Simulation summary

triclinic ordered Pt5Si0.5Ge0.5 (P-1) | DFT (r2SCAN) | energy of formation: -0.21 eV per atom
rhombohedral double perovskite Ba2BiSbO6 | SCAN+rVV10 | energy of formation: -2.31 eV per atom
trigonal Zr3S2Se4 (P-3m1) | TM (remark: doubtful: it includes the strain energy of another functional's geometry) | energy of formation: -1.48 eV per atom
monoclinic Ca6SeSTe4 (C2/m) | optB86b-vdW (remark: doubtful: it includes the strain energy of another functional's geometry) | energy of formation: -1.86 eV per atom
hexagonal Ti4InO2S (P-6m2) | RPA@r²SCAN | energy of formation: -1.66 eV per atom
hexagonal Ca3NiAl3Si2 (P-62m) | DFT-PBEsol | energy of formation: -0.48 eV per atom
trigonal Au2ZrCl6 (P-3m1) | DFT (LDA) (remark: doubtful: it includes the strain energy of another functional's geometry) | energy of formation: -0.98 eV per atom
AlB2-type yttrium diboride | hybrid DFT (HSE06) | energy of formation: -0.63 eV per atom